Calculated properties

[r²SCAN on r²SCAN+rVV10 geometries] α-cristobalite SiO2 (101) with silanol number αOH = 4.9 nm⁻² (single silanols), surface O atom (bonded to Si, and to Hf of the adsorbate; 0.3 Å below the adsorbate-free surface's top heavy atom) beside the adsorbed product of the step O-Hf(C5H5)(NMe2)2* + NH3 → O-Hf(NH2)(NMe2)2* + CpH (earlier: HfCp(NMe2)3 binds at O-H and loses NMe2 as HNMe2), areal coverage of 0.61 per square nanometer (remark: the product may have lower forms): net Bader charge of the oxygen atom in the ground state = -1.49 e, final-state Bader charge of O, including the core-hole charge = -0.84 e
[HSE06-D3//r²SCAN+rVV10] tBuCOOH adsorbed on hydroxylated anatase TiO2(001), with 4.7 terminal OH per nm², coverage 0.78 per nm², intact (remark: not checked against measurements; the real surface's reconstruction is left out): E_ads (negative for stable adsorption) = -1.07 eV
[PBEsol (partly with r²SCAN force constants) + T-matrix and Boltzmann transport] zinc-blende Ge0.5Si0.5, Ga substitutional on Si, ordered cell, defect charge -1, defect density 1e20 cm⁻³, relaxation time approximation at 300 K, scattering by free carriers not included (remark: the same calculation in r2SCAN missed its lab check on dopants that give free carriers; the real, disordered material conducts heat much less well): phonon frequency f_50 at 50% of the accumulated κph = 1.6 THz, phonon mean free path ℓ at which the normalised accumulated κ is 50% = 900 nm
[r²SCAN+rVV10] Si(111) surface covered with adsorbed hydrogen, reaction Si2H6(g) + H* → SiH3* + SiH4(g) (exchange with a surface group; the molecule's Si atom gives one of its own H atoms to the leaving group, and takes the surface's) at a surface Si atom, 1.15 nm² supercell: length of the newly formed Si-Si bond in the product = 2.34 Å, formed Si-H bond length in the final state (FS) = 1.49 Å
[transition-state theory on PBE0-D3(BJ)] gas-phase reaction MgH2 + NH3 → MgH(NH2) + H2 (remark: not checked against measurements; the barrier from the reactants' complex may be much higher): log10 of the pseudo-first-order rate constant in s⁻¹ at 100 Pa of co-reactant and 200 °C = 3.8, log10 of the pseudo-first-order rate constant in s⁻¹ at 100 Pa of co-reactant and 300 °C = 3.9, log10 of the pseudo-first-order rate constant in s⁻¹ at 100 Pa of co-reactant and 400 °C = 4.0
[harmonic transition-state theory on optB88-vdW//rev-vdW-DF2] bond scission of adsorbed CH3O that gives CH3* and O* on rhodium (111) (remark: the same calculation in rev-vdW-DF2 missed its lab check on barriers): base-10 logarithm of the forward reaction rate constant in s⁻¹ at 200 °C = -0.6, base-10 logarithm of the forward reaction rate constant in s⁻¹ at 300 °C = 1.8, base-10 logarithm of the forward reaction rate constant in s⁻¹ at 400 °C = 3.5, log10(k_rev/s⁻¹) at 300 °C, per site at unit coverages = -0.6
[harmonic transition-state theory on rev-vdW-DF2] surface dissociation step CH2NCH2* + * → CH2NCH* + H* on Ni/Si-terminated NiSi(111) (remark: this method missed its lab check on barriers): base-10 logarithm of the forward reaction rate constant in s⁻¹ at 200 °C = 2.0, base-10 logarithm of the forward reaction rate constant in s⁻¹ at 300 °C = 3.9, base-10 logarithm of the forward reaction rate constant in s⁻¹ at 400 °C = 5.4, log10(k_rev/s⁻¹) at 300 °C, per site at unit coverages = 4.1
[DD-r²SCAN] wurtzite gallium nitride, As substitutional on Ga, net spin moment: 1 μB for charge +1, 0 μB for charge 0 (remark: one charge is never the lowest (negative U); from an extrapolated curve; such barriers missed their lab check, and real ones can be far lower): classical barrier for hole capture at charge state 0 (configuration-coordinate diagram) = 0.69 eV
[ωB97M-V//r²SCAN+rVV10] SiH4 on the chlorinated monoclinic HfO2(-111) slab, terminal Cl at 2.3 nm⁻² and bridging Cl at 6.9 nm⁻², adsorbed as the whole molecule, 0.76 per square nanometre (remark: not checked against measurements): E_ads (negative for stable adsorption) = -0.23 eV
[r²SCAN+rVV10] tetragonal (P42/nmc) ZrO2 doped with 12.5 at.% Te (cation basis), cell and ions relaxed to zero stress, single Zr28Te4O64 SQS cell: average Bader charge of Te = 2.47 e, average Bader charge of Zr = 2.69 e, average Bader charge of O = -1.33 e
[CCSD(T)//PBE0-D3(BJ)] gas-phase reaction SiMe2(NMe2)2 → SiHMe2(NMe2) + MeN=CH2 (remark: not checked against measurements): ΔH‡ (298 K), one step = 329.4 kJ mol⁻¹
[r²SCAN ΔSCF on r²SCAN+rVV10 geometries] clean (0001)-oriented α-Al2O3 surface, surface Al atom (bonded to 5 O; 0.7 Å below the adsorbate-free surface's top heavy atom) beside reacted InMe3 (split into CH3In (on O) and 2 × CH3 (on Al)), areal coverage of 0.73 per square nanometer (remark: its lab check passed, but had no case like this; other products may be lower): Al 2p3/2 core-level shift with respect to the substrate line = -0.15 eV, initial-state contribution to the Al 2p3/2 core-level shift relative to the substrate peak = -0.30 eV, final-state contribution to the Al 2p3/2 core-level shift relative to the substrate peak = 0.15 eV
[r²SCAN on r²SCAN+rVV10 geometries] amorphous SiBCN with 8% H (modelled as Si28B24N54C8H10), one triplet O2 molecule, at one cell's bottleneck, in a ring of 7 Si, 4 B and 11 N atoms, centred 1.86 Å from the nearest atom of the undisturbed glass, closest contact O to H 2.14 Å (remark: not checked against measurements; the glass is a bond-switching model; the search can miss sites where the gas takes an electron or reacts; for the intact gas, which may also react with the glass; counted from a lower form of the glass): migration barrier from the lowest-energy site to the highest saddle point on the most favorable path through the glass = 1.08 eV
[ωB97M-V//ωB97X-D3(BJ)] gas-phase dissociative ionization e⁻ + MoCl5(OMe2) → MoCl4(OMe2)⁺ + Cl + 2 e⁻ (remark: not checked against measurements): thermochemical onset at 0 K = 9.97 eV
[r²SCAN + Boltzmann transport with a constant relaxation time] Mo3CoB3 (space group Cmcm), r2SCAN structure, axes a < b < c (remark: this method missed its lab check on Hall coefficients for a constant mean free path; a component's sign depends on the scattering that is assumed): ordinary low-field Hall coefficient RH for B ∥ a at 295 K (negative for electrons) = 4.12 ×10⁻¹⁰ m³/C, ordinary RH (B ∥ b, B → 0, 295 K) = -0.808 ×10⁻¹⁰ m³/C, low-field ordinary Hall coeff. (295 K, B ∥ c, n-type negative) = -5.43 ×10⁻¹⁰ m³/C, ordinary Hall effect (OHE) coefficient averaged over orientations at 295 K (weak field, negative for electrons) = -0.704 ×10⁻¹⁰ m³/C
[ωB97M(2)//PBE0-D3(BJ)] the gas-phase reaction Rh(hfac)(CO)2 → Rh(CO)2 + hfac, hfac: hexafluoroacetylacetonate (remark: not checked against measurements): ΔrH(298 K) = 453.6 kJ mol⁻¹
[r²SCAN-D4/SMD//B3LYP-D4] the aqueous cleavage of the Si-C bond of Si(NH2)3-CH2SiH3 (a cluster model of SiCN) by OH⁻, 3 further explicit waters, etchant at 1 mol/L, associative path (remark: this method missed its lab check; the change with temperature is unreliable): log10 of the reaction rate per bond in 1/s from the Eyring equation at 80 °C with 1 M etchant = -3.4
[HSE06 on r²SCAN geometries] InGaZnO4 quenched into the amorphous state at 3 K ps⁻¹, Ga atom (neighbours O at 1.81, 1.83 and 1.92 Å; H at 1.65 Å; nearest metal Zn at 3.06 Å; 1.65 Å from the defect) at an O vacancy holding two H (charge +2; as one H on metal and a hydroxyl; the missing O was bonded to 1 In, 1 Ga and 2 Zn; nearest metals Ga at 1.9 Å, Zn at 2.1 Å, Zn at 2.5 Å, In at 2.6 Å and Ga at 3.5 Å) (remark: such values missed their lab check; a learned potential made the glass; includes a lasting rearrangement of the glass): ⁷¹Ga quadrupolar coupling constant C_Q = -14.8 MHz, EFG asymmetry parameter η = 0.21
[transition-state theory on RPBE with r²SCAN+rVV10's prefactor] isolated Cu adatom on Ru(0001) with 25% Ni in the top layer (remark: not checked against measurements; the added element's arrangement is assumed; only a scale, as the barrier is under 3 kT): hopping rate per path in the easiest direction at 100 °C = 1.1e+11 s⁻¹, hopping rate per path in the easiest direction at 250 °C = 2.5e+11 s⁻¹, hopping rate per path in the easiest direction at 400 °C = 4e+11 s⁻¹
[r²SCAN on HSE06 geometries] sinoite (disilicon dinitride oxide), defect pair of an O-site vacancy and H in an interstitial position, charge -2, spin 1/2, about C1 symmetry, nucleus: N with 3 Si at 1.68 to 1.89 Å, 1.89 Å from the atom with the most spin: ¹⁴N nuclear quadrupole coupling constant = -1.93 MHz, Voronoi spin population of the atom = 0.050 electrons
[HSE06 (relaxed in HSE06)] one added water molecule (whole or as two hydroxyls) in amorphous Ga-Zn oxide (Ga:Zn = 5:1), at a site beside a void where it rests at charge 0 as two hydroxyls, with O bonded to Ga at 1.93 Å, Ga at 2.11 Å, Ga at 2.11 Å, and O bonded to Ga at 1.93 Å, Ga at 1.97 Å (remark: a learned potential made the glass; not checked against measurements, and a related check on crystals missed; one site in one model): E_2OH − E_molecule = -0.17 eV
[ωB97X-D3(BJ)] gaseous RhH(SiHCl2)Cl(PF3)2: molecular dipole moment = 2.95 D
[LAK on r²SCAN geometries] amorphous In-Ga-Zn oxide (In:Ga:Zn = 2:2:1), O atom (bonded to 1 In, 2 Ga and 1 Zn at 1.86 to 2.24 Å), defect-free, quenched sample 1 (remark: such values missed their lab check; a learned potential made the glass): oxygen-17 quadrupolar coupling C_Q = 3.17 MHz
[r²SCAN+rVV10//rev-vdW-DF2] bond scission of adsorbed SiH2I that gives SiH2* and I* on copper (111) (remark: the same calculation in rev-vdW-DF2 missed its lab check; the top lies below the separated reactants or products): forward barrier Ea,fwd, referenced to the adsorbed reactant = -0.03 eV